Computed values

r²SCAN gives orthorhombic Cu<sub>2</sub>GeTeSe<sub>2</sub> (#44) an abs(C<sub>Q</sub>) for Ge of 20.3 MHz, a highest NQR transition frequency for Ge of 3.28 MHz, a V<sub>zz</sub> at the Te nucleus of -46.6 ×10²¹ V/m², a η<sub>Q</sub>(Te) of 0.39, a V<sub>zz</sub> at the Se nucleus of 30.8 ×10²¹ V/m² and a η<sub>Q</sub>(Se) of 0.00.

r2SCAN+U gives monoclinic NaMnGeF<sub>5</sub> (#15) an abs(C<sub>Q</sub>) for Mn of 22.3 MHz, a highest NQR transition frequency for Mn of 6.53 MHz, a V<sub>zz</sub> at the Ge nucleus of -11.8 ×10²¹ V/m², a η<sub>Q</sub>(Ge) of 0.14, an abs(C<sub>Q</sub>) for Ge of 55.9 MHz and a highest NQR transition frequency for Ge of 9.31 MHz.

r2SCAN+U+rVV10 gives monoclinic CsKMnI<sub>4</sub> (#11) an abs(C<sub>Q</sub>) for K of 1.14 MHz, a highest NQR transition frequency for K of 0.612 MHz, a V<sub>zz</sub> at the Mn nucleus of 0.67 ×10²¹ V/m², a η<sub>Q</sub>(Mn) of 0.40, an abs(C<sub>Q</sub>) for Mn of 5.32 MHz and a highest NQR transition frequency for Mn of 1.55 MHz.

r2SCAN+rVV10 gives monoclinic CsTaI<sub>6</sub> (#15) an abs(C<sub>Q</sub>) for Ta of 132 MHz and a highest NQR transition frequency for Ta of 26.1 MHz.

r²SCAN predicts that RbK2HgF6 (P2_1/c) has an abs(C<sub>Q</sub>) for K of 3.11 MHz and a highest NQR transition frequency for K of 1.68 MHz.

r2SCAN+rVV10 gives monoclinic C<sub>14</sub>H<sub>10</sub>N<sub>2</sub>OS (#7) an abs(C<sub>Q</sub>) for S of 28.0 MHz and a highest NQR transition frequency for S of 15.6 MHz.

r²SCAN gives hexagonal Hf<sub>3</sub>NiPt<sub>2</sub>Zn<sub>3</sub> (#189) an abs(C<sub>Q</sub>) for Ni of 5.44 MHz, a highest NQR transition frequency for Ni of 2.72 MHz, a V<sub>zz</sub> at the Zn nucleus of 0.84 ×10²¹ V/m², a η<sub>Q</sub>(Zn) of 0.86, an abs(C<sub>Q</sub>) for Zn of 2.48 MHz and a highest NQR transition frequency for Zn of 0.670 MHz.

r²SCAN predicts that tetragonal MgZr<sub>2</sub>Au<sub>2</sub> (#127) has an abs(C<sub>Q</sub>) for Zr of 26.9 MHz and a highest NQR transition frequency for Zr of 7.77 MHz.

r²SCAN gives monoclinic Zr<sub>2</sub>Ti<sub>3</sub>Co<sub>2</sub> (#12) an abs(C<sub>Q</sub>) for Co of 53.3 MHz and a highest NQR transition frequency for Co of 11.1 MHz.

r2SCAN+rVV10 gives orthorhombic BaPdSnSb (#63) an abs(C<sub>Q</sub>) for Pd of 9.36 MHz, a highest NQR transition frequency for Pd of 2.81 MHz, a V<sub>zz</sub> at the Sn nucleus of -13.4 ×10²¹ V/m², a η<sub>Q</sub>(Sn) of 0.28, a V<sub>zz</sub> at the Sb nucleus of -31.4 ×10²¹ V/m² and a η<sub>Q</sub>(Sb) of 0.76.

r²SCAN gives monoclinic NaMoO<sub>3</sub>F (#11) an abs(C<sub>Q</sub>) for Mo of 4.40 MHz, a highest NQR transition frequency for Mo of 1.17 MHz, a V<sub>zz</sub> at the F nucleus of 5.99 ×10²¹ V/m² and a η<sub>Q</sub>(F) of 0.01.

r²SCAN gives KCaZnF6 (Imma) an abs(C<sub>Q</sub>) for Ca of 4.63 MHz, a highest NQR transition frequency for Ca of 0.991 MHz, a V<sub>zz</sub> at the Zn nucleus of -8.02 ×10²¹ V/m², a η<sub>Q</sub>(Zn) of 0.02, an abs(C<sub>Q</sub>) for Zn of 23.7 MHz and a highest NQR transition frequency for Zn of 7.10 MHz.

r²SCAN gives monoclinic VCrAl (#12) an abs(C<sub>Q</sub>) for Cr of 13.0 MHz, a highest NQR transition frequency for Cr of 6.77 MHz, a V<sub>zz</sub> at the Al nucleus of -2.23 ×10²¹ V/m², a η<sub>Q</sub>(Al) of 0.15, an abs(C<sub>Q</sub>) for Al of 7.89 MHz and a highest NQR transition frequency for Al of 2.36 MHz.

r2SCAN+rVV10 predicts that BaPtS2 (Cmcm) has an abs(C<sub>Q</sub>) for S of 22.9 MHz and a highest NQR transition frequency for S of 11.5 MHz.

r²SCAN predicts that tetragonal ZrCoGa<sub>5</sub> (#123) has an abs(C<sub>Q</sub>) for Co of 4.07 MHz and a highest NQR transition frequency for Co of 0.872 MHz.

r²SCAN gives orthorhombic CuMnSbS<sub>4</sub> (#74) an abs(C<sub>Q</sub>) for Mn of 3.96 MHz, a highest NQR transition frequency for Mn of 1.12 MHz, a V<sub>zz</sub> at the Sb nucleus of 2.30 ×10²¹ V/m², a η<sub>Q</sub>(Sb) of 0.40, an abs(C<sub>Q</sub>) for Sb of 30.2 MHz and a highest NQR transition frequency for Sb of 8.80 MHz.